Calculated properties

Crystal; Space group; Case; Functional; Result
LaYSeS; #160; -; hybrid DFT (HSE06); density of states within about 0.4 eV of the Fermi level 0.348 states/eV per atom
CoPtNi2Al2; #99; copper substituting for cobalt, 1 in 4; DFT (PBEsol); substitution energy 0.0 eV